With PBEsol, we obtain for Na₄Mn₄PAs₃ in Pmm2 (ferromagnetic (100) planes stacked antiferromagnetically) an average volume per atom of 18.5 Å^3/atom.
Calculations on Cr₂CO in R-3m with PBE (remark: not the ground state) yield a near-Fermi-level density of states (DOS, window half-width ≈ 0.2 eV) of 0.915 states/eV per atom, a mean Fermi velocity ⟨vF⟩ of 1.929 10⁵ m/s, a spin polarisation in the vicinity of the Fermi level of 66.30 % and a maximum local spin moment of 1.484 μB.
With PBE0@PBE, we obtain for ferroelectric LiNbO₃ ([11-20] axis strained uniaxially by -1%) a calculated smallest direct gap of 6.146 eV. Measurements on unstrained LiNbO3 (R3c) find a smallest direct gap of 4.0 eV (single crystal, 298 K, direct transition).
With PET-OMat-S (machine-learned potential), we obtain for Ta2NbN3 in P-6m2 a G_VRH of 179.3 GPa, a VRH Young's modulus of 452.6 GPa and an energy relative to the P63/mmc ordering of 3.334 meV per atom.